Computed values

[DFT-PBEsol] Al3 As2 Ga2 P3 (R3m), +1% (0001) biaxial strain (remark: without LO-TO splitting): highest optical phonon frequency at Γ = 441 cm-1
[LC-ωPBE] Li2SnSSe2 (Imm2): calculated bandgap energy = 6.61 eV
[DFT-PBEsol] Au1 Ga1 Zr1 (C2/m): resistivity ρ at 300 K = 44.5 micro-ohm cm
[PET-MAD-S 1.6 (machine-learned potential)] Cu2 K2 Se1 Te1 (P-6m2): lowest zone-center optical phonon frequency (negative if imaginary) = 46.74 cm-1